Simulation summary

According to HSE06, Ag$_3$CuSi$_2$Se$_6$ (P1, #1) (at 1 GPa) has a lowest optical-branch frequency at the BZ center (negative for an imaginary mode) of 28.32 cm⁻¹. At the OFR2 level, ordered In$_{0.2}$Al$_{0.8}$P$_{0.2}$As$_{0.8}$ (R3m, #160) (ε = +1.5% along [0001], all other strain components zero) shows a calculated E$_g$ of 0.99 eV. At the LDA level, L21 AlCo$_2$Mn (+1.6% (001) biaxial strain) shows a total magnetic moment per atom of 1.01 μB/atom. Experimentally, unstrained AlCo2Mn (Fm-3m) has a saturation moment per atom of 1 μB. At the HSE06 level, Zr$_3$S$_4$Te$_2$ (P$\bar{3}$m1, #164) shows a mean density of states in a window of roughly ±0.2 eV centred on E$_F$ of 0.124 states/eV per atom. At the optB88-vdW level, AgNO$_3$ (R3c, #161) shows a calculated E$_g$ of 1.62 eV. At the PBEsol level, In4P2AsSb (P3m1) (remark: without LO-TO splitting) shows a maximum zone-center phonon frequency (no LO-TO splitting) of 310 cm⁻¹. According to r2SCAN+SOC, Rh$_2$Re (Cmcm, #63) has a V/N of 13.9 Å³ per atom. At the r2SCAN level, ordered HgSe$_{0.5}$Te$_{0.5}$ (P3m1, #156) (at 0.5 GPa) (remark: without LO-TO splitting) shows a maximum zone-center phonon frequency (no LO-TO splitting) of 171 cm⁻¹.